## Cl substituting for one Al atom at a depth of 5.7 Å in Al-terminated NiAl(100)
rev-vdW-DF2 results
height h of Cl above the top atoms of the bare surface: -5.66 Å
Cl offset from the lattice site: 0.25 Å
nearest Cl–Ni separation: 2.46 Å
nearest Cl–Al separation: 2.71 Å
Cl Bader charge: -0.63 e
maximal displacement magnitude among host atoms: 0.17 Å

## substitutional Cl at the Al site 4.4 Å below the Al/Ir-terminated IrAl(110) surface
rev-vdW-DF2 results
height h of Cl above the top atoms of the bare surface: -4.19 Å
Cl offset from the lattice site: 0.21 Å
nearest Cl–Ir separation: 2.43 Å
Cl Bader charge: -0.33 e
maximal displacement magnitude among host atoms: 0.09 Å

## substitutional Cl impurity at a lattice site 1.8 Å beneath the (100) surface of Cu
rev-vdW-DF2 results
remark: metastable, as the impurity lies over 1 eV lower away from the site
height h of Cl above the top atoms of the bare surface: -1.85 Å
Cl offset from the lattice site: 0.10 Å
nearest Cl–Cu separation: 2.54 Å
Cl Bader charge: -0.55 e
maximal displacement magnitude among host atoms: 0.20 Å

## Cl in place of one Si atom 3.1 Å below the Si-terminated C54-TiSi2(111) surface, axes a < b < c
rev-vdW-DF2 results
remark: the clean surface is partly reconstructed
height h of Cl above the top atoms of the bare surface: -3.23 Å
Cl offset from the lattice site: 0.12 Å
nearest Cl–Ti separation: 2.47 Å
nearest Cl–Si separation: 2.73 Å
Cl Bader charge: -0.80 e
maximal displacement magnitude among host atoms: 0.26 Å